Compound & Space group & Case & Method & Ionisation energy [eV] \\
\hline
(10-1) monoclinic Ca2ScWO6 surface & P2_1/c, no. 14 & outermost layer O, subsurface O and O, from the bulk band edges & HSE06 hybrid DFT & 3.51 \\